DFT results

Task: estimate the PBEsol result for a sheet of GeO.
Answer: electron affinity 3.50 eV